Simulation summary

- FeCoPdNi [Pmmm], -1.5% uniaxial strain along [010]: PBEsol longest Pd–X distance (X = first-shell neighbor) 2.582 angstrom, average transverse strain 0.616 %
- Hf3V2S2Se8 [P3m1], +2.4% uniaxial strain along [1-100], other dimensions held: PBE+D3(BJ) mean nearest-neighbor separation 2.567 angstrom, shortest bond length from V to its first coordination sphere 2.401 angstrom, longest V–X distance (X = first-shell neighbor) 2.574 angstrom
- SnSSe [P2/m]: optB88-vdW ΔH_f -0.50 eV/atom
- Al2NCl, freestanding sheet, biaxially strained in plane by +3%: PBE VBM depth below vacuum 5.35 eV
- Ti4CN3 [Cmmm], under biaxial strain of +1% in the (001) plane: r²SCAN D(E) averaged from about 0.2 eV below to about 0.2 eV above E_F 0.358 states/eV per atom, strain energy 3.469 meV atom⁻¹, average in-plane normal stress (+ tensile, − compressive) 5.969 GPa
- Zn5S4Se [I-4m2]: PBE0 theoretical minimum direct band gap 3.721 eV
- YSc2AlN4 [P2/m]: r²SCAN Hill shear modulus 136.6 GPa, VRH-averaged elastic modulus E 334.3 GPa, ν_H 0.223, longitudinal sound speed in the polycrystalline material 9.054 km/s, speed of sound (shear waves, polycrystal) 5.403 km/s
- TaSbO5 [P1], P1 ordering, 67% unlike pairs: PBEsol ΔH_f -2.07 eV/atom
- Na3ScI6 [Fm-3m], at a pressure of 1.5 GPa: PET-MAD-S 1.6 (machine-learned potential) mean atomic volume 38.0 Å³/atom
- PtNi3Ge2Si2 [Pm], +0.5% uniaxial strain along [010]: PBEsol D(E) averaged from about 0.4 eV below to about 0.4 eV above E_F 0.301 states/eV per atom, strain energy 0.171 meV atom⁻¹, σ (uniaxial, tension positive) 0.558 GPa
- Ta2CrCo5B2 [P4/mbm]: PBE length of lattice vector a 8.475 angstrom, c lattice constant 3.059 angstrom
- MnCoPtNi [Pmmm]: PBEsol ΔH_f -0.12 eV/atom